DFT results

- GaPtEr (Pnma): r2SCAN C<sub>44</sub> 60.6 GPa, C<sub>55</sub> 16.9 GPa, C<sub>66</sub> 29.8 GPa